Rh(acac)(CO) adsorbed on Al/Rh-terminated RhAl(110), acac: acetylacetonate by r²SCAN+rVV10//rev-vdW-DF2 (remark: the same calculation in rev-vdW-DF2 missed its lab check) -> formation energy (against Rh(s), CH4(g), H2O(g) and H2(g)) 6.07 eV
CHCHC(C)O/Mo(321) adsorption system by optB88-vdW//rev-vdW-DF2 (remark: the same calculation in rev-vdW-DF2 missed its lab check) -> formation energy (against CH4(g), H2O(g) and H2(g)) 2.50 eV
CH2C(CH2)OH adsorbed on Ir(111) by rev-vdW-DF2 (remark: this method missed its lab check) -> formation energy (against CH4(g), H2O(g) and H2(g)) 2.04 eV
CH₃NCH_ad on N-term. ε-TaN(101̄1) by optB88-vdW//rev-vdW-DF2 (remark: the same calculation in rev-vdW-DF2 missed its lab check) -> formation energy (against CH4(g), NH3(g) and H2(g)) 0.01 eV
Cl on O's site in amorphous InGaZnO4 of low density (4.75 g/cm³), at an O site originally bonded to Ga at 1.88 Å, Zn at 2.01 Å, In at 2.26 Å, In at 2.45 Å, Fermi level at the conduction band minimum, against ½Cl2 and ½O2 by r²SCAN (remark: a learned potential made the glass; not checked against measurements; one site in one model) -> formation energy (charge +1) 1.74 eV, formation energy (charge -1) 2.01 eV
C₂H₅/Ni(111) adsorption system by rev-vdW-DF2 (remark: this method missed its lab check) -> formation energy (against CH4(g) and H2(g)) 1.07 eV
single N-for-O substitution in an amorphous oxide with cation composition In:Ga:Zn = 2:1:2, EF at CBM, vs. ½N₂ and ½O₂, original O-site coordination: 1 Zn (1.98 Å) + 2 In (2.08, 2.09 Å) by DD-PBE0 (remark: a learned potential made the glass; not checked against measurements, and a related check on crystals missed; one site in one model) -> formation energy (charge +1) 5.78 eV, formation energy (charge -1) 3.63 eV
CCHCHCH(C)O/Ru(101̄1) adsorption system by RPBE//rev-vdW-DF2 (remark: the same calculation in rev-vdW-DF2 missed its lab check) -> formation energy (against CH4(g), H2O(g) and H2(g)) 6.77 eV
cyclo-CCHCHCHCH adsorbed on Cu(111) by r²SCAN+rVV10//rev-vdW-DF2 (remark: the same calculation in rev-vdW-DF2 missed its lab check) -> formation energy (against CH4(g) and H2(g)) 7.01 eV
CHNH/RhSi(011) (MnP-type, Si-terminated, axes b < a < c) by r²SCAN+rVV10//rev-vdW-DF2 (remark: the same calculation in rev-vdW-DF2 missed its lab check) -> formation energy (against CH4(g), NH3(g) and H2(g)) 1.43 eV
interstitial F in amorphous In-Ga-Zn oxide (In:Ga:Zn = 4:2:3), at a site where it rests at charge -1 as a fluoride ion, with F bonded to In at 2.25 Å, In at 2.31 Å, In at 2.47 Å, Fermi level at the conduction band minimum, against ½F2 by HSE06 (relaxed in HSE06) (remark: a learned potential made the glass; not checked against measurements; one site in one model) -> formation energy (charge -1) -3.17 eV
CH3CC adsorbed on Rh(111) by rev-vdW-DF2 (remark: this method missed its lab check) -> formation energy (against CH4(g) and H2(g)) 2.81 eV
OH adsorbed on Si-terminated CoSi₂(111) with 16.1 × 10¹⁴ atoms/cm² of predeposited Si, 1.12 nm² surface supercell by rev-vdW-DF2 (remark: this method missed its lab check on clean surfaces) -> formation energy (against H2O(g) and H2(g)) -1.05 eV, change in adsorption energy from the clean surface (positive if weaker) -0.35 eV
Hf(HBr)(NH)Br₃ on Hf/N-terminated HfN(100) by optB88-vdW//rev-vdW-DF2 (remark: the same calculation in rev-vdW-DF2 missed its lab check; the program warned about an electronic state) -> formation energy (against Hf(s), HBr(g), NH3(g) and H2(g)) -10.09 eV
V_O in a-In-Ga-Zn-O (In:Ga:Zn = 10:1:1), site average, EF at the conduction-band edge, referenced to ½O₂ by r²SCAN (remark: a learned potential made the glass; not checked against measurements) -> formation energy (charge +2) 2.11 eV
CH₃CH(CH₂)NC(CH₃)NCH(CH₃)CH₃/Co(0001) adsorption system by optB88-vdW//rev-vdW-DF2 (remark: the same calculation in rev-vdW-DF2 missed its lab check) -> formation energy (against CH4(g), NH3(g) and H2(g)) 5.70 eV
Ti(cyclo[CCHCHCHCH]) adsorbed on Si-terminated C54-TiSi2(111) precovered with 2.2 Ti(Cp) per nm², 1.82 nm² cell by rev-vdW-DF2 (remark: this method missed its lab check on clean surfaces) -> formation energy (against Ti(s), CH4(g) and H2(g)) 4.71 eV
CNH2 adsorbed on Si-terminated tetragonal MoSi2(112) by r²SCAN+rVV10//rev-vdW-DF2 (remark: the same calculation in rev-vdW-DF2 missed its lab check) -> formation energy (against CH4(g), NH3(g) and H2(g)) 1.73 eV
dmap adsorbed on Al-terminated θ-CuAl2(001), dmap: 1-dimethylamino-2-propoxide by r²SCAN+rVV10//rev-vdW-DF2 (remark: the same calculation in rev-vdW-DF2 missed its lab check) -> formation energy (against CH4(g), H2O(g), NH3(g) and H2(g)) 2.34 eV
single N-for-O substitution in an amorphous oxide with cation composition In:Ga:Zn = 2:3:1, EF at CBM, vs. ½N₂ and ½O₂, original O-site coordination: 1 Ga (1.87 Å) + 2 In (2.12, 2.14 Å) by r²SCAN (remark: a learned potential made the glass; not checked against measurements, and a related check on crystals missed; one site in one model) -> formation energy (charge +1) 5.04 eV, formation energy (charge -1) 4.07 eV
single N-for-O substitution in an amorphous oxide with cation composition In:Ga:Zn = 5:1:3, O site, pre-defect bonds 1.91/1.98 Å to Zn and 2.16/2.23 Å to In, EF = EC, vs. ½N₂ and ½O₂ by HSE06 (remark: a learned potential made the glass; not checked against measurements, and a related check on crystals missed; one site in one model) -> formation energy (charge +1) 5.44 eV, formation energy (charge -1) 3.77 eV
CHCCHCCH on Al/Ir-terminated IrAl(110) by RPBE//rev-vdW-DF2 (remark: the same calculation in rev-vdW-DF2 missed its lab check) -> formation energy (against CH4(g) and H2(g)) 7.88 eV
H_i near the amorphous SiO₂/amorphous InGaZnO₄ interface, model 2, 0.1 Å inside a-InGaZnO₄ from interface 1, coordinated by 1 O (q = +1) or by 1 In and 1 Zn (q = -1), EF = EV of a-InGaZnO₄, H₂ molecule reference by HSE06 (remark: one site in one model; not checked against measurements) -> formation energy (charge +1) -3.23 eV, formation energy (charge -1) 3.29 eV
CH₃N(CH₃)CH₂CN(CH₂)CH₃ on Al/Co-terminated CoAl(110) by rev-vdW-DF2 (remark: this method missed its lab check) -> formation energy (against CH4(g), NH3(g) and H2(g)) 5.25 eV
O interstitial in amorphous In-Ga-Zn-O (In:Ga:Zn = 1:1:4), at a site where it rests at charge 0 as a peroxide ion, with O bonded to Zn at 2.02 Å, Zn at 2.06 Å, In at 2.62 Å, and O bonded to Zn at 2.03 Å, Zn at 2.05 Å, Zn at 2.10 Å, Fermi level at the conduction band minimum, against ½O2 by DD-PBE0 (remark: a learned potential made the glass; not checked against measurements, and a related check on crystals missed; one site in one model) -> formation energy (charge 0) 0.75 eV, formation energy (charge -2) -1.42 eV
single N-for-O substitution in an amorphous oxide with cation composition In:Ga:Zn = 1:1:2, oxygen position formerly bound to zinc at 1.93, 2.01 and 2.11 Å and indium at 2.08 Å, Fermi level at the bottom of the conduction band, relative to half a molecule each of N₂ and O₂ by DD-PBE0 (remark: a learned potential made the glass; not checked against measurements, and a related check on crystals missed; one site in one model) -> formation energy (charge +1) 5.92 eV, formation energy (charge -1) 3.70 eV
nitrogen substituting for oxygen in amorphous gallium zinc oxide with Ga:Zn = 5:1, O site, pre-defect bonds 1.90/1.92 Å to Ga and 2.01/2.12 Å to Zn, EF = EC, vs. ½N₂ and ½O₂ by HISS (remark: a learned potential made the glass; not checked against measurements, and a related check on crystals missed; one site in one model) -> formation energy (charge +1) 6.77 eV, formation energy (charge -1) 2.86 eV
Mo(HBr)(NH2)Br adsorbed on Mo/N-terminated β-Mo2N(001) by rev-vdW-DF2 (remark: this method missed its lab check; some starts fell apart, so it may be short-lived) -> formation energy (against Mo(s), HBr(g), NH3(g) and H2(g)) -2.70 eV
H interstitial near SiO₂ on polar-face 4H-SiC, 1.6 Å into the amorphous SiO2 from interface 1, the Si face, (0001), of 4H-SiC against SiO2, bonded to 1 O at charge +1, bonded to 1 Si at charge -1, Fermi level at the VBM of 4H-SiC, against H2 molecules by HSE06 (remark: one site in one model; its depth differs with its charge; not checked against measurements) -> formation energy (charge -1) 4.10 eV
amorphous Ga₂O₃ with one O atom replaced by F, O site with original O–Ga bond lengths of 1.86, 1.94, 2.05 and 2.08 Å, EF at the CBM, referenced to ½F₂ and ½O₂ by HISS (remark: a learned potential made the glass; not checked against measurements; one site in one model; a lower form of another sort isn't counted) -> formation energy (charge +1) 0.79 eV
fluorine substituting for oxygen in amorphous indium zinc oxide with In:Zn = 1:1, replacing O that had bonds to Zn (1.95 and 2.08 Å) and In (2.07 and 2.14 Å), n-type limit (EF at CBM), ½F₂ and ½O₂ reservoirs by r²SCAN (remark: a learned potential made the glass; not checked against measurements; one site in one model) -> formation energy (charge +1) -1.35 eV
CHNH₂ on the Al-terminated (110) surface of Al₃Ti by optB88-vdW//rev-vdW-DF2 (remark: the same calculation in rev-vdW-DF2 missed its lab check) -> formation energy (against CH4(g), NH3(g) and H2(g)) 1.33 eV